Computed values

[GGA-PBEsol] TiSnS4(010) surface (P2_1/c), film thickness 9.2 Å: ionization potential (IP) = 5.27 eV
[SG4] Sn3Si5Ge8 (Pm), substitutional Ga impurity at the Si site (Ga_Si) (site 3 of 5), 1 in every 10 substituted (remark: doubtful: it includes the strain energy of another functional's geometry): substitution energy = -0.16 eV